First-principles data

When rock-salt-structured ZnO with Zn-site Be substitution (1 in 16 f.u.) (at zero stress) is calculated with HSE06 on r2SCAN+rVV10 geometries (remark: not checked against measurements), the energy relative to 0.937 wurtzite ZnO + 0.063 wurtzite BeO is 350.6 meV per formula unit.